DFT results

| Compound | System | Theory | Remark | Result |
|---|---|---|---|---|
| elementary step RuH(PF<sub>2</sub>)(PF<sub>3</sub>)<sub>2</sub>* + * → Ru(PF<sub>2</sub>)(PF<sub>3</sub>)<sub>2</sub>* + H* on Ru(0001) | - | RPBE//rev-vdW-DF2 | this method puts whole depositions too far uphill | reaction energy E<sub>rxn</sub>, non-interacting separate adsorbates 0.06 eV |
| CCC* + C* formation from the star isomer of C4* on the (110) surface of molybdenum | star-C4: three bare carbon atoms around a fourth | optB88-vdW//rev-vdW-DF2 | not checked against measurements | reaction energy E<sub>rxn</sub>, non-interacting separate adsorbates -1.57 eV |
| scission of CH<sub>3</sub>NCH<sub>2</sub>* into CH<sub>2</sub>NCH<sub>2</sub>* and H* on the (100) face of the δ phase of Ni<sub>2</sub>Si terminated by Ni (axes b < a < c) | - | rev-vdW-DF2 | not checked against measurements | reaction energy E<sub>rxn</sub>, non-interacting separate adsorbates 0.32 eV |
| breakdown of CH<sub>3</sub>CH(C)NCHCNCCH already adsorbed on nickel (111) into CH<sub>3</sub>CH(C)NCHCNC* and CH* | - | RPBE//rev-vdW-DF2 | not checked against measurements | reaction energy E<sub>rxn</sub>, non-interacting separate adsorbates -0.11 eV |
| the reaction Ir(chd)* → Ir* + chd* on Ir(111) | chd: 1,3-cyclohexadiene | RPBE//rev-vdW-DF2 | this method puts whole depositions too far uphill | reaction energy E<sub>rxn</sub>, non-interacting separate adsorbates 1.30 eV |
| the reaction AlH2F* → AlHF* + H* on Al-terminated RuAl(100) | - | rev-vdW-DF2 | this method puts whole depositions too far uphill | reaction energy E<sub>rxn</sub>, non-interacting separate adsorbates 0.52 eV |
| amorphous HfO2 | reaction Hf-O + H2 → Hf-H + H-O of one molecule with one Hf-O bond, mean over 3 typical bonds | r2SCAN+rVV10 | this method missed its lab check on reaction energies; a learned potential made the glass; the search is unsure in glasses with a metal; at some sites the attacked bond doesn't fully break | ΔE<sub>r</sub> with respect to the isolated gas molecule and the empty glass host (exothermic if < 0) 1.87 eV |
| amorphous SiO<sub>2</sub> surface bearing 4.1 OH groups per nm² | reaction [C2F3O2]* + Hf(NMe2)4 → NMe2* + [C2F3O2]Hf(NMe2)3 (Hf(NMe2)4 = tetrakis(dimethylamido)hafnium) at a full inhibitor layer of CF3COOH (bound by CF3COOH + OH* → C2O2F3* + H2O; 3.4 per nm²), 1.45 nm² cell | HSE06-D3(BJ)//r2SCAN+rVV10 | not checked against measurements; one patch of a glass that a learned potential made; the by-product is still bonded; the slab has a lower form | reaction energy from separated reactants to an intermediate with the byproduct still bound -0.74 eV |
| *CH<sub>3</sub>NC → *CH<sub>2</sub>NC + *H on the Al/Co-terminated CoAl(110) facet | - | r2SCAN+rVV10//rev-vdW-DF2 | not checked against measurements; the slab's lower magnetic state isn't used | reaction energy E<sub>rxn</sub>, non-interacting separate adsorbates 0.21 eV |
| reaction RhO(Cp)* → Rh(Cp)* + O* on Rh(211) | - | optB88-vdW//rev-vdW-DF2 | this method puts whole depositions too far uphill; a bond is so stretched that an adsorbate may be little more than its pieces | reaction energy E<sub>rxn</sub>, non-interacting separate adsorbates -0.06 eV |
| the reaction SiI2N(CH3)2* → N(CH3)2* + SiI2* on Si-terminated TaSi2(10-12) | - | optB88-vdW//rev-vdW-DF2 | not checked against measurements | reaction energy E<sub>rxn</sub>, non-interacting separate adsorbates 0.08 eV |
| borophosphosilicate glass with a 3:2:14 molar ratio of boron to phosphorus to silicon (model composition Si<sub>28</sub>B<sub>6</sub>P<sub>4</sub>O<sub>75</sub>) | reaction P-O + NH3 → P-NH2 + H-O of one molecule with one P-O bond, lowest found in a search over such bonds | r2SCAN+rVV10 | this method missed its lab check on reaction energies; the glass is a bond-switching model | ΔE<sub>r</sub> with respect to the isolated gas molecule and the empty glass host (exothermic if < 0) -0.69 eV |
| bare C54-TiSi2(001) | reaction MoO2Cl2 → MoO2Cl* + Cl* at a full inhibitor layer of aniline (bound by aniline → C6H6N* + H*; 4.5 per nm²), 1.57 nm² cell | r2SCAN+rVV10 | not checked against measurements; other bonds change too; the slab has a lower form | reaction energy to the adsorbed products, relative to the separated reactants -1.03 eV |
| HfF<sub>4</sub> (amorphous) | ligand transfer F* + Hhfac → hfac* + HF, which hands hfac to a top Hf atom (originally bonded to 6 F), 1.39 nm² cell | rev-vdW-DF2//r2SCAN+rVV10 | not checked against measurements; one site of one small amorphous model; the product has a lower form | reaction energy from the separated reactants to the separated products 0.72 eV; desorption energy of the gaseous reaction product 0.39 eV |
| transformation of surface-bound Mo(NH)F<sub>5</sub> into surface-bound Mo(HF)NF<sub>4</sub> on the Mo/N-terminated (001) facet of β-phase Mo<sub>2</sub>N | - | rev-vdW-DF2 | this method puts whole depositions too far uphill | reaction energy E<sub>rxn</sub>, non-interacting separate adsorbates 0.68 eV |
| Si(100)-(2×1), with one H on each dimer atom | etch step (*Ge)2(*GeH)SiH + F2(g) → (*Ge)(*GeH)SiHF + *GeF (F2 breaking the Si-Ge back bond; Ge in place of three of the site's Si neighbours), 1.18 nm² cell | rev-vdW-DF2//r2SCAN+rVV10 | not checked against measurements | reaction energy from the separated reactants to the product -5.98 eV |